Simulation summary

* monoclinic Ba5Sb4Te3 (C2/m, No. 12): r²SCAN+rVV10, for its lowest face surface energy 0.33 J m-2, Φ 3.54 eV